Simulation summary

Formula, Symmetry, Method, Result
C12H16CaK2N12O16, "C2/m, monoclinic", r²SCAN+rVV10, shear modulus 8.0 GPa; Young's modulus 22.0 GPa; Poisson ratio 0.38; density 2.02 g/cm³; hydrostatic bulk modulus 24.6 GPa; universal anisotropy index 20
cesium holmium thulium telluride (Cs3Ho2TmTe6), "C2/m, monoclinic", r²SCAN+rVV10, distance to the next valence band 0.00 eV
MgZrIrCu intermetallic, "F-43m, cubic", DFT (r2SCAN), interband ε2 (3 eV) 19; interband ε2 (5 eV) 14
potassium rhodium fluoride (KRhF6), "R-3, rhombohedral", DFT (r2SCAN), mean electron effective mass 40.00 m_e
Cs2RbCmF6, "Fm-3m, cubic", DFT (r2SCAN), volume 23.8 Å³/atom
Sc3NiPd2Sn3, P-62m, DFT (r2SCAN), absorption of a small sphere in water (400 to 700 nm) 12 μm²/μm³; absorption of a small sphere in water (700 to 1350 nm) 3.9 μm²/μm³
francium protactinium iodide (Fr2PaI6), "Fm-3m, cubic", r²SCAN+rVV10, mean electron effective mass 8.40 m_e
Ba3SrAu2, C2/m, r²SCAN+rVV10, net spin moment (with spin-orbit coupling) 0.31 μB per formula unit
yttrium magnesium sulfide (Y5MgS6), "C2/m, monoclinic", DFT (r2SCAN), elastic constant (C46) 29.2 GPa
Rb4PdO4, C2/m, DFT (r2SCAN), "electrons per atom (filled shells, Rb 4p) 5.9; band centre from the Fermi level (filled shells, Rb 4p) -10.88 eV; electrons per atom (filled shells, Pd 4d) 8.1; band centre from the Fermi level (filled shells, Pd 4d) -3.96 eV; electrons per atom (filled shells, O 2p) 5.1; band centre from the Fermi level (filled shells, O 2p) -2.06 eV"
Ru2PtGa4, I4/mmm, DFT (r2SCAN), volume 15.2 Å³/atom
Ti6NbMo2 intermetallic, "P-3m1, trigonal", DFT (r2SCAN), bulk modulus 139 GPa